DFT results

r²SCAN gives gold incorporated on the platinum sublattice (Au$_{Pt}$) in AlPtCaBa [R3m, #160] (with 14.3% gold) an a of 4.393 Å, a unit-cell edge length c of 24.42 Å, an average distance from the impurity site to the 3 nearest atoms of 2.613 Å and a ΔV/V (per-atom volumes) of 0.774 %. WC predicts that NbTiZrSb [I4/mmm, #139] (remark: doubtful: it includes the strain energy of another functional's geometry) has an enthalpy of mixing ΔH$_{mix}$ from the P4/mmm end members Ti$_2$NbSb and Zr$_2$NbSb of 31.54 meV per atom. GGA-PBEsol predicts that the (10$\bar{1}$0) surface of Co$_5$Ir [P$\bar{6}$2m, #189] (film thickness 3.8 Å) has a DOS near E$_F$ (about ±0.2 eV) of 1.320 states/eV per atom, a near-E$_F$ spin polarization of -47.82 % and a largest atomic spin magnetic moment of 1.947 μB. HSE gives HgTl4S2 [P-1] a formation enthalpy of -0.30 eV per atom.